DFT results

iron cobalt phosphide FeCoP (P-62m) | r²SCAN + SOC | magnetic anisotropy constant: 0.025 MJ/m³ | magnetic anisotropy energy: 0.0051 meV per magnetic atom
PbI2/BiBrTe bilayer | HSE06 with a spin-orbit shift | calculated lower sheet's gap: 1.226 eV | calculated upper sheet's gap: 2.450 eV
Y2Rh3Ir (R-3m), 193Ir Mössbauer spectrum | r2SCAN | quadrupole splitting (Ir): -2.61 mm/s | field gradient Vzz (Ir): -16.9 ×10²¹ V/m² | field gradient's asymmetry (Ir): 0.00
intermetallic Hf3Fe2Zn (P4/mmm) | r2SCAN | mean spins by Hirshfeld partitioning (Fe): 1.30 μB
Ni9Pt2Cu (P4/mmm) | r²SCAN + SOC | orbital moments (spins along c, Pt): 0.115 μB | orbital moments (spins along a, Pt): 0.118 μB
Cu3AsSe2S2 (Fmm2) | r2SCAN | rms displacement at 298 K (Se, a): 0.105 Å | rms displacement at 298 K (Se, b): 0.095 Å | rms displacement at 298 K (Se, c): 0.099 Å | rms displacement at 298 K (S, a): 0.099 Å | rms displacement at 298 K (S, b): 0.100 Å | rms displacement at 298 K (S, c): 0.101 Å
intermetallic NiPd7 (Fm-3m) | r2SCAN | formation energy: 0.0 eV/atom
orthorhombic TiLa2O5, Ti_i center, at the chemical potential limit most favorable to the defect | r²SCAN with HSE06 band edges (remark: further charges may be stable) | formation energy with Fermi level in mid gap: -1.85 eV
intermetallic Sr2NiRh (Amm2) | r²SCAN + SOC | magnetic anisotropy constant: 0.18 MJ/m³ | magnetic anisotropy energy: 0.061 meV per magnetic atom
defect chalcopyrite Ga2HgTe4 | r²SCAN+rVV10 | field gradient Vzz (Hg): 1.63 ×10²¹ V/m² | field gradient's asymmetry (Hg): 0.00 | quadrupole coupling size (Hg): 15.3 MHz | highest NQR line (Hg): 7.64 MHz
La4IrAg2 (C2/m) | r2SCAN | calculated band gap with spin-orbit coupling: 0.00 eV
Rb6Si2O7 (P21/c), evaluated at temperature T = 300 K | r2SCAN | median free path (heat carriers): 11 nm
rubidium iodide RbI2 (I4/mmm) | r²SCAN+rVV10 shifted to the HSE06 gap | refractive index at 589 nm (across c): 1.81 | refractive index at 589 nm (along c): 7.42
Cs2PdN12 (P21/c), O_N center, at (0.23, 0.52, 0.08) on a 4e lattice site | r²SCAN with HSE06 band edges | zero phonon line (hole capture at charge 0): 1.56 eV
BaSrZrSnO6 (F-43m), electrons | HSE06 + SOC | highest power factor over relaxation time (with a coefficient of at least 100 microvolt per K, 300 K): 9.7 ×10¹⁰ W/(m K² s)
IOF3 (P212121) | r²SCAN+rVV10 | rms displacement at 298 K (I, a): 0.110 Å | rms displacement at 298 K (I, b): 0.108 Å | rms displacement at 298 K (I, c): 0.116 Å | rms displacement at 298 K (O, a): 0.124 Å | rms displacement at 298 K (O, b): 0.119 Å | rms displacement at 298 K (O, c): 0.167 Å
alpha-cristobalite GeO2 (P41212), As on Ge's site, in the growth that favours it most | r²SCAN with HSE06 band edges | formation energy with Fermi level at valence band top (charge 0): 1.71 eV
barium strontium titanium oxide BaSrTi2O6 (I4mm), V_O center, Wyckoff 4b, (x, y, z) = (0, 0.5, 0.01) | DD-RSH-CAM (remark: further charges may be stable; By its imaginary polar vibration the perfect crystal would distort at 0 K, and these numbers are for the undistorted form) | transition level below conduction band (+2/+1): 0.55 eV
P21/m HfTe3(001) on Fd-3m Ge(100) | r²SCAN+rVV10 with HSE06 band edges (remark: this method failed a lab check: a barrier's change between two metals on one substrate) | electron barrier: 0.09 eV | hole barrier: 0.58 eV
potassium mercury rhodium chloride KHgRhCl6 (P-31c) | r²SCAN+rVV10 | quadrupole coupling size (Hg): 83.3 MHz | highest NQR line (Hg): 41.7 MHz
intermetallic Sc5Ir2Ga5 (Immm) | r2SCAN | field gradient Vzz (Ir): -18.1 ×10²¹ V/m² | field gradient's asymmetry (Ir): 0.12 | quadrupole coupling size (Ir): 356 MHz | highest NQR line (Ir): 179 MHz
intermetallic Ni3Pt4Al2 (C2/m) | r²SCAN + SOC | orbital moments (spins along [1 0 −0.97], Al): -0.002 μB | orbital moments (spins along [0.95 0 1], Al): -0.002 μB
barium iron rhodium oxide Ba2FeRhO6 (Fm-3m) | r2SCAN | Curie Weiss temperature: 50 K
MoS2Cl3 (P21/c) | r²SCAN+U+rVV10 | distance to the next valence band of its spin: 0.00 eV